DFT results

r2SCAN+rVV10 run on hexagonal Hg3TaW2S6 (No. 189) finished: density = 9.25 g/cc, energy relative to the most stable decomposition products = 3 meV per atom, cohesive energy = 4.58 eV atom⁻¹, DOS at the Fermi level = 0.28 per eV per atom
r2SCAN+U run on monoclinic Ag2BiNi2V2O8(AsO4) (No. 9) finished: density = 5.95 g/cc, energy relative to the most stable decomposition products = 18 meV per atom
r2SCAN+rVV10 run on orthorhombic Os2O2Br5 (No. 65) finished: density = 6.26 g/cc, cohesive energy = 3.81 eV atom⁻¹, DOS at the Fermi level = 0.596 per eV per atom
DFT-r2SCAN run on rhombohedral Mo4O9F3 (No. 146) finished: density = 4.36 g/cc, energy relative to the most stable decomposition products = 45 meV per atom, cohesive energy = 5.43 eV atom⁻¹, DOS at the Fermi level = 0.34 per eV per atom
DFT-r2SCAN run on rhombohedral Hf2WC3 (No. 166) finished: density = 13.72 g/cc, energy relative to the most stable decomposition products = 113 meV per atom, cohesive energy = 7.93 eV atom⁻¹, DOS at the Fermi level = 0.12 per eV per atom
DFT-r2SCAN run on stibiotantalite (TaSbO4) finished: density = 7.49 g/cc, energy relative to the most stable decomposition products = -35 meV per atom, cohesive energy = 6.07 eV atom⁻¹ [experiment: density = 7.583 g/cm³ (stibiotantalite, synthetic, calculated from X-ray cell)]
DFT-r2SCAN run on cubic LiAu7 (No. 225) finished: density = 16.84 g/cc, energy relative to the most stable decomposition products = 14 meV per atom, cohesive energy = 3.36 eV atom⁻¹, DOS at the Fermi level = 0.26 per eV per atom
DFT-PBEsol run on orthorhombic ZnAlBO4 (No. 62) finished: density = 4.51 g/cc, energy relative to the most stable decomposition products = 44 meV per atom
r2SCAN+rVV10 run on CsIO3 (R3m) finished: density = 5.18 g/cc, energy relative to the most stable decomposition products = -89 meV per atom, cohesive energy = 3.25 eV atom⁻¹ [experiment: CsIO3 (cubic, Pm-3m): density = 4.85 g/cm³]
r2SCAN+U run on MoO (P42/mmc) finished: density = 6.50 g/cc, energy relative to the most stable decomposition products = 245 meV per atom
DFT-r2SCAN run on tetragonal CuAlTe2 (No. 115) finished: density = 5.24 g/cc, energy relative to the most stable decomposition products = 8 meV per atom, cohesive energy = 3.42 eV atom⁻¹ [experiment: CuAlTe2 (chalcopyrite, I-42d): density = 5.47 g/cm³ (298 K)]
DFT-r2SCAN run on rhombohedral Sc3AlB4N2 (No. 166) finished: density = 3.89 g/cc, energy relative to the most stable decomposition products = 119 meV per atom, cohesive energy = 6.19 eV atom⁻¹, DOS at the Fermi level = 0.20 per eV per atom
DFT-r2SCAN run on orthorhombic ScW2N4 (No. 51), spin polarization neglected finished: density = 9.89 g/cc, cohesive energy = 6.61 eV atom⁻¹, DOS at the Fermi level = 0.307 per eV per atom
r2SCAN+rVV10 run on orthorhombic KGaBiSb3 (No. 62) finished: density = 5.72 g/cc, cohesive energy = 2.76 eV atom⁻¹
DFT-r2SCAN run on ZrAuGa (F-43m) finished: density = 9.67 g/cc, cohesive energy = 4.63 eV atom⁻¹
r2SCAN+U run on MnTi2O5 (P-1) finished: density = 4.38 g/cc, energy relative to the most stable decomposition products = 29 meV per atom
r2SCAN+rVV10 run on hexagonal LiMg4Ru2H13 (No. 194) finished: density = 3.10 g/cc, energy relative to the most stable decomposition products = 3 meV per atom, cohesive energy = 3.05 eV atom⁻¹
DFT-PBEsol run on orthorhombic CaYAlGe2 (No. 62) finished: density = 4.76 g/cc, energy relative to the most stable decomposition products = 27 meV per atom, DOS at the Fermi level = 0.26 per eV per atom
r2SCAN+rVV10 run on HgCdZn2S4 (I-42m) finished: density = 5.37 g/cc, energy relative to the most stable decomposition products = 28 meV per atom, cohesive energy = 2.93 eV atom⁻¹
DFT-r2SCAN run on orthorhombic SrYHf2N4 (No. 74) finished: density = 9.08 g/cc, energy relative to the most stable decomposition products = 50 meV per atom, DOS at the Fermi level = 0.15 per eV per atom
DFT-r2SCAN run on monoclinic HfTiO4 (No. 13) finished: density = 7.26 g/cc, energy relative to the most stable decomposition products = 20 meV per atom [experiment: HfTiO4 (Pbcn): density = 7.21 g/cm³]
DFT-r2SCAN run on orthorhombic Ta3Ru2 (No. 65), spin polarization neglected finished: density = 15.36 g/cc, cohesive energy = 7.63 eV atom⁻¹, DOS at the Fermi level = 0.731 per eV per atom
DFT-r2SCAN run on cubic MgHf3Co4Sb4 (No. 215) finished: density = 9.65 g/cc, energy relative to the most stable decomposition products = 97 meV per atom, cohesive energy = 4.66 eV atom⁻¹, DOS at the Fermi level = 0.80 per eV per atom
DFT-r2SCAN run on cubic Cs2Zn3Sn2Bi6 (No. 217) finished: density = 7.40 g/cc, cohesive energy = 2.14 eV atom⁻¹